{"compound": "(310)-oriented B2O3-II surface", "method": "r2SCAN", "surface energy per unit area [J m-2]": 0.82, "lab value": "B2O3 (phase not stated): mean surface energy 0.096 J/m² (solid)"}
{"compound": "Ga4MnCdSe8", "space_group": "P-4, tetragonal", "method": "r2SCAN+rVV10", "remark": "without scattering by spins", "κ_lat along the a axis at room temperature from the phonon Boltzmann equation in r2SCAN [W m⁻¹ K⁻¹]": 4.42, "lattice thermal cond. κ_latt ∥ b (T = 300 K, r2SCAN, Boltzmann eq.) [W m⁻¹ K⁻¹]": 4.42, "lattice thermal conductivity κ_L in the c direction at room temperature from the phonon BTE with the r2SCAN functional [W m⁻¹ K⁻¹]": 5.52, "isotope-pure κ_ph at room temperature, averaged over directions (BTE, r2SCAN) [W m⁻¹ K⁻¹]": 4.88, "LTC in the direction of easiest heat flow at room temperature from the phonon Boltzmann equation at the r2SCAN level [W m⁻¹ K⁻¹]": 5.52}
{"compound": "(110)-oriented Ga2ZnGeN4 surface", "space_group": "Pmn21, orthorhombic", "method": "r2SCAN+rVV10", "IP [eV]": 5.95}
{"compound": "AgTbOSe", "space_group": "P4/nmm, tetragonal", "method": "HSE06", "remark": "4f levels left out", "calculated minimum direct band gap [eV]": 1.98, "calculated E_gap with SO coupling [eV]": 1.88}
{"compound": "Ni3O5B", "space_group": "Pbam, orthorhombic", "method": "r2SCAN+U", "density [g/cm3]": 5.41, "ΔE vs. competing phases [meV per atom]": -28, "DOS at E_F [per eV per atom]": 0.13}
{"compound": "Si2BP", "space_group": "P-4m2, tetragonal", "method": "HSE06", "enthalpy of formation [eV atom⁻¹]": -0.18}
{"compound": "Al24Zn3O40", "space_group": "Cm, monoclinic", "method": "HSE06", "density [g/cm3]": 3.92, "ΔE vs. competing phases [meV per atom]": 89}
{"compound": "SnZrSc", "space_group": "P63/mmc, hexagonal", "method": "r2SCAN", "elastic shear modulus [GPa]": 49, "Young's modulus E [GPa]": 124}
{"compound": "Ga3NiGd", "space_group": "I4mm, tetragonal", "method": "r2SCAN", "density [g/cm3]": 8.06, "ΔE vs. competing phases [meV per atom]": -2, "atomization energy per atom [eV atom⁻¹]": 4.06, "DOS at E_F [per eV per atom]": 0.42}
{"compound": "BiTeCl", "space_group": "P63mc, hexagonal", "method": "HSE06+D3", "cell volume per atom [Å³ per atom]": 31.2}
{"compound": "Co9Zr2Th", "space_group": "R-3m, rhombohedral", "method": "r2SCAN", "enthalpy of formation [eV atom⁻¹]": -0.14}
{"compound": "W2PbO8", "space_group": "P2/c, monoclinic", "method": "HSE06", "calculated band gap [eV]": 2.99}
{"compound": "SnMnCd2O6", "space_group": "R3, rhombohedral", "method": "HSE06", "calculated minimum direct band gap [eV]": 3.57, "calculated E_gap with SO coupling [eV]": 3.50}
{"compound": "Sn3Ca", "space_group": "Pm-3m, cubic", "method": "r2SCAN, harmonic", "r2SCAN-calculated lowest optical vibrational frequency at Γ (minus sign for imaginary modes) [1/cm]": -50, "highest Γ-point phonon frequency without LO-TO splitting (r2SCAN) [1/cm]": 181, "lowest cell-doubling phonon frequency (r2SCAN, negative if imaginary) [1/cm]": 40, "frequency of the most unstable phonon mode from r2SCAN (negative, or 0 if all modes are stable) [1/cm]": -50, "upper limit of the r2SCAN phonon spectrum [1/cm]": 184}
{"compound": "Sc2IrO6", "space_group": "P42/mnm", "method": "r2SCAN", "density [g/cm3]": 5.98, "ΔE vs. competing phases [meV per atom]": 47, "atomization energy per atom [eV atom⁻¹]": 6.00}
{"compound": "Ag2SrSe2", "space_group": "P-3m1, trigonal", "method": "r2SCAN+rVV10", "enthalpy of formation [eV atom⁻¹]": -1.01}